Simulation summary

According to DFT-PBE, InGaN2 (space group P3m1) (-3% uniaxial strain along [1-100]) has a mean transverse strain of 0.814 %. According to DFT-PBEsol, ilmenite-type CoMnO3 (+1.5% [0001] uniaxial strain) has a mean transverse strain of -0.464 %. According to DFT-PBEsol, the sodium strontium vanadium oxide Na2SrV4O12 (space group P4/nbm) (-1.5% [110] uniaxial strain) has a mean transverse strain of 0.505 %. At the DFT-PBEsol level, the scandium bismuth gallium oxide ScBi2GaO6 (space group R3) (-0.5% [0001] uniaxial strain) shows a mean transverse strain of 0.084 %. According to DFT-PBEsol, tin monocarbide (SnC) (space group P63mc) (-2.4% [1-100] uniaxial strain) has a mean transverse strain of 0.540 %. At the DFT-PBE level, Ga3NAs2 (space group P3m1) (+0.5% [0001] uniaxial strain) shows a mean transverse strain of -0.111 %. At the DFT-PBEsol level, LaNi3 intermetallic (space group R-3m) (+1% [1-100] uniaxial strain) shows a mean transverse strain of -0.357 %. According to DFT-PBEsol, TiVFe2 intermetallic (space group P4/mmm) (+1.2% [001] uniaxial strain) has a mean transverse strain of -0.390 %. According to DFT-PBEsol, HgZnSSe (space group R3m) (-2.4% [0001] uniaxial strain) has a mean transverse strain of 0.868 %. According to DFT-PBEsol, the chromium manganese iron boride Cr4MnFeB4 (space group P4/m) (+1.5% [001] uniaxial strain) has a mean transverse strain of -0.426 %. At the DFT-PBEsol level, stannite Ag2ZnSnTe4 (-3% [001] uniaxial strain) shows a mean transverse strain of 1.286 %. According to DFT-PBE, Ni3Cu intermetallic (space group I4/mmm) (-1.5% [110] uniaxial strain) has a mean transverse strain of 0.447 %.